According to r²SCAN, IrPtSn2 [Pmma, no. 51] has an avg. Bader charge (Ir) of -0.95 e, an avg. Bader charge (Pt) of -0.89 e and an avg. Bader charge (Sn) of 0.92 e. At the r2SCAN+rVV10 level, K4Np3PuSe8 [R-3m] shows an avg. Bader charge (K) of 0.80 e, an avg. Bader charge (Np) of 1.80 e, an avg. Bader charge (Pu) of 1.72 e and an avg. Bader charge (Se) of -1.29 e.